{"formula": "non-crystalline In-Ga oxide of metal composition In:Ga = 1:5", "case": "O atom (bonded to 2 In and 2 Ga; 3.79 Å from the defect) at an O vacancy with one H 3.0 Å away (charge -1; as H on metal; the missing O was bonded to 3 Ga; the metals nearest to the vacant site are Ga at 1.4 Å, Ga at 1.7 Å, Ga at 2.2 Å, Ga at 3.5 Å and Ga at 3.5 Å)", "xc": "LAK on r²SCAN geometries", "remark": "such values missed their lab check; a learned potential made the glass; metals trap two of the electrons, and in HSE06 such forms are almost never as stable as charge +1; includes a lasting rearrangement of the glass", "quadrupole coupling C_Q of ¹⁷O [MHz]": 2.76}
{"formula": "ALD surface step HI* + F* → HF* + I* on Mo(110) with 10.7 nm⁻² of preadsorbed F", "case": "periodic surface cell of 1.12 square nanometres", "xc": "optB88-vdW//rev-vdW-DF2", "remark": "the same calculation in rev-vdW-DF2 missed its lab check on clean surfaces' barriers; the layer has a lower arrangement that the search missed", "energy of the transition state less that on the clean surface, both relative to the gas [eV]": 0.71}